Q: What does PBE+D3(BJ) give for InGaSeTe (#156) (+1.8% shear strain between [11-20] and [1-100])?
A: The average electron effective mass is 0.07 m0.

Task: estimate the LDA result for Li2O (lithium oxide) (#224).
Answer: average electron effective mass 0.56 m0

Task: estimate the PBE+D3 result for InGa3Se4 (P3m1).
Answer: average electron effective mass 0.09 m0

Task: estimate the GGA-PBEsol result for InGaAlP3 (#8) (remark: doubtful).
Answer: average electron effective mass 0.35 m0

Task: estimate the GGA-PBEsol result for sinoite (disilicon dinitride oxide) (-2.4% biaxial strain in the (001) plane).
Answer: average electron effective mass 0.46 m0

Task: estimate the GGA-PBEsol result for ZrSiO4 (zirconium silicate) (#14).
Answer: average electron effective mass 0.97 m0

Experiment gives BaTiO3 (P4mm) an electron mass of 6.5 m_e (n-type).
Q: What does GLLB-SC give for tetragonal BaTiO3 (P4mm) (-4.5% uniaxial strain along [001], other dimensions held)?
A: The average electron effective mass is 0.82 m0.

Q: What does GGA-PBEsol give for Sr3Zr2TiO9 (#65) (+2.25% shear strain between [010] and [100])?
A: The average electron effective mass is 0.65 m0.

Task: estimate the GGA-PBE result for B2 cesium hydride (+1.5% shear strain between [110] and [001]) (remark: doubtful).
Answer: average electron effective mass 0.38 m0

Task: estimate the GGA-PBE result for ordered Cd0.2Zn0.8O (#160) (remark: doubtful: the gap is so narrow that the bands may be inverted).
Answer: average electron effective mass 0.08 m0

Q: What does GGA-PBEsol give for Ag2TaNbO6 (#146) (+1.5% biaxial strain in the (0001) plane)?
A: The average electron effective mass is 0.69 m0.

Q: What does GGA-PBE give for HfWO5 (I4mm) (remark: doubtful)?
A: The average electron effective mass is 0.46 m0.

Task: estimate the RPBE result for MoSeS (molybdenum sulfide selenide) (#187) (+1.5% biaxial strain in the (0001) plane).
Answer: average electron effective mass 0.76 m0

Task: estimate the GGA-PBE result for MgZnSe2 (P3m1).
Answer: average electron effective mass 0.14 m0

Q: What does LDA give for InGaPAs (#115) (+0.75% biaxial strain in the (001) plane)?
A: The average electron effective mass is 0.03 m0.

Task: estimate the GGA-PBE result for ordered Ga0.75Al0.25N (#38) (+2% uniaxial strain along [010], other dimensions held).
Answer: average electron effective mass 0.20 m0

Task: estimate the GGA-PBEsol result for InGaAlN3 (P3m1) (+2.25% biaxial strain in the (0001) plane).
Answer: average electron effective mass 0.14 m0

Q: What does r²SCAN give for Li2BiNbO6 (R-3)?
A: The average electron effective mass is 0.66 m0.

Task: estimate the r²SCAN result for ordered LiBr0.75Cl0.25 (#221) (+2.25% shear strain between [001] and [110]).
Answer: average electron effective mass 0.39 m0

Task: estimate the GGA-PBEsol result for HfZnO3 (#155) (+0.75% uniaxial strain along [0001]).
Answer: average electron effective mass 0.36 m0

Task: estimate the LDA result for SnPbHf2O6 (#38).
Answer: average electron effective mass 0.33 m0

Q: What does GGA-PBE give for Mg4HfSiO8 (F-43m)?
A: The average electron effective mass is 0.37 m0.

Task: estimate the GGA-PBE result for Na4SnS4 (sodium tetrathiostannate) (#114) (+1% uniaxial strain along [110]).
Answer: average electron effective mass 0.32 m0

Q: What does PBEsol+D3 give for CaZn2S2Te (#44)?
A: The average electron effective mass is 0.18 m0.

Task: estimate the r²SCAN result for ordered InSe0.5S0.5 (#31) (+1.6% biaxial strain in the (001) plane, other dimensions held).
Answer: average electron effective mass 0.42 m0

Q: What does GGA-PBEsol give for Ba3AlAs3 (Cmce) (+4.5% biaxial strain in the (001) plane, other dimensions held)?
A: The average electron effective mass is 0.68 m0.

Q: What does GGA-PBEsol give for Na2TaNbO6 (#225) (remark: doubtful)?
A: The average electron effective mass is 0.39 m0.

Task: estimate the LAK result for LaYAl2O6 (#155).
Answer: average electron effective mass 1.25 m0

Q: What does GGA-PBEsol give for Pb4HfZrSn2O12 (Amm2)?
A: The average electron effective mass is 0.34 m0.

Task: estimate the mBJ result for Mg2CdHgTe4 (#8) (-0.75% biaxial strain in the (001) plane).
Answer: average electron effective mass 0.20 m0

Task: estimate the GGA-PBE result for Cs2PbZnBr6 (P4/mmm).
Answer: average electron effective mass 0.35 m0

Experiment gives TiO2 (anatase, I41/amd) an electron mass of 1 m_e (approximate).
Task: estimate the RPBE result for brookite TiO2 (Pbca).
Answer: average electron effective mass 1.59 m0